r2SCAN+rVV10 run on WS2 (P6_3/mmc, No. 194), polytype 2H, tensile axis [0001], other σij = 0 (remark: this method missed its lab check) finished: ideal tensile strength (first maximum of the true stress) = 1.81 GPa, ideal strength normalized by Young's modulus = 0.036